1. Zr2Cu2As3 in R-3m, (01-18) surface: r²SCAN surface energy 0.6 J/m²